LaHBrI in P3̄m1, No. 164 was studied in G0W0+BSE (remark: doubtful), where its Eb^exc of the direct-exciton ground state equals 0.488 eV and its refractive index at 589 nm including excitonic effects equals 2.178.
Ge₂H₆O₂S in Cmcm, No. 63 was studied in HSE06+BSE, where its Eb^exc of the direct-exciton ground state equals 1.174 eV, its optical gap (lowest bright exciton) equals 3.171 eV and its refractive index at 589 nm including excitonic effects equals 1.963.
Within HSE06+BSE, BaHfAsPO₈ in Cm, No. 8 (+2.4% biaxial strain in the (100) plane) is found to have an Eb^exc of the direct-exciton ground state of 1.530 eV, an optical gap (lowest bright exciton) of 4.810 eV and a refractive index at 589 nm including excitonic effects of 1.800.
Within HSE06+BSE, monoclinic benzene (C₆H₆) (-1.5% biaxial strain in the (001) plane) is found to have an Eb^exc of the direct-exciton ground state of 2.194 eV and a refractive index at 589 nm including excitonic effects of 1.896.